| crystal | symmetry | case | functional | remark | result | measured |
|---|---|---|---|---|---|---|
| 3R-niobium disulfide | R3m | - | rev-vdW-DF2 | - | cell volume per atom 19.5 Å³/atom | - |
| ordered Al0.5Ga0.5P | P-4m2 | - | SevenNet-l3i5 (machine-learned potential) | - | mixing energy relative to AlP and GaP in the F-43m structure -3.457 meV/atom | - |
| ordered AgBiSe0.5S1.5 | R-3m | - | PET-OMat-S (machine-learned potential) | - | incompressibility 57 GPa | - |
| zinc-blende Si0.5Ge0.5 | - | silicon-site antimony, 1 in 16 | r2SCAN meta-GGA | - | calculated widest gap in the density of states around E_F 0.770 eV; calculated HOMO-LUMO gap 0.000 eV | Si0.5Ge0.5 (alloy, amorphous): optical gap 1.43 eV (film, hydrogenated a-Si,Ge:H, about 50 at.% Ge, magnetron sputtered, Tauc plot) |
| yttrium niobate | P2/c | neutral oxygen vacancy defect (4-fold site), 24-atom cell | DFT (PBEsol) | - | maximum host-atom displacement 0.096 Å | - |
| ordered PtS0.5Se1.5 | Pm | platinum-site indium (next to 2 S and 4 Se), 12.5% In | vdW-DF2 | doubtful: it relaxed to a cell whose proportions differ from the given one's by over 8% | DOS within ~0.4 eV of E_F 0.245 states/eV per atom | - |
| SiC | P63/mmc | neutral Si vacancy, 48-atom cell | DFT (PBE) | doubtful | DOS within ~0.4 eV of E_F 0.214 states/eV per atom | - |
| ordered InTe0.5Se0.5 | R3m | - | PET-MAD-S 1.6+D3(BJ) (machine-learned potential) | - | cell volume per atom 32.2 Å³/atom | - |
| anatase-type ZrO2 | I41/amd | (110) surface, 4.2 Å film | DFT (PBEsol) | - | E_vac − E_CBM 2.54 eV | ZrO2 (phase not stated): electron affinity 2.4 eV |
| WMoC | P3m1 | (11-20) surface, 6.1 Å film | DFT (PBEsol) | - | work function Φ 4.30 eV | - |
| Ir7Pt | P-1 | platinum-site gold, 1 in 4 | SevenNet-l3i5 (machine-learned potential) | - | energy of substitution 0.92 eV | - |
| anti-CdI2-type dititanium oxide | - | (10-10) surface, 5.2 Å film | DFT-LDA | - | DOS within ~0.2 eV of E_F 1.659 states/eV per atom | - |